According to r2SCAN meta-GGA, orthorhombic lead titanium oxide (Pb3TiO5) (Pmc21, #26) has a static relative permittivity of 22.1.
According to r2SCAN meta-GGA, orthorhombic Li3Sr2CuSi2O8 (P21212, #18) has a shear modulus G of 52 GPa and a Young's modulus of 132 GPa.
At the GGA-PBEsol level, triclinic yttrium carbide (Y13C62) (P-1, #2) shows a mass density of 3.72 g/cm3, an energy above the convex hull of competing phases of 28 meV/atom and a total DOS at the Fermi energy of 0.19 per eV per atom.
According to r2SCAN+rVV10, the orthorhombic Si2(CN2)N2(100) surface (Aea2, #41) has a valence band maximum below the vacuum level of 6.80 eV.